tetragonal K4ScCr2F12 (I41md) / r2SCAN / calculated band gap: 1.02 eV